Simulation summary

Task: estimate the r2SCAN+rVV10 shifted to the HSE06 gap result for Br6 Cs1 Li2 Pu1 in R3.
Answer: optical absorption edge at 1 μm⁻¹ (direct transitions only) 4.84 eV, theoretical offset of the absorption onset above the band gap 1.49 eV, optical absorption edge at 10 μm⁻¹ (direct transitions only) 5.94 eV, α_dir(589 nm) 0.00 per μm and ideal solar cell efficiency for a 0.5 μm thick absorber with direct absorption only 0.4 %

Task: estimate the DFT-r2SCAN result for Ag3TiF9 in Cc.
Answer: conduction-band density-of-states effective mass 6.2 mₑ, conduction band effective density of states Nc at room temperature 3.9e+20 per cm³, energy of the next same-spin conduction band above the lowest conduction band 0.04 eV, effective mass (holes) 21 mₑ, hole density-of-states effective mass 13 mₑ and Nv at room temperature 1.1e+21 per cm³

Q: What does DFT-r2SCAN give for Ga1 Pd3 Sc1 in Cmcm?
A: The colour parameter L* is 75, the a* is -1, the CIELAB b* is 8 and the C*ab is 8.

Task: estimate the DFT-HSE06 result for klebelsbergite (Sb4O4(SO4)(OH)2).
Answer: theoretical Eg 4.65 eV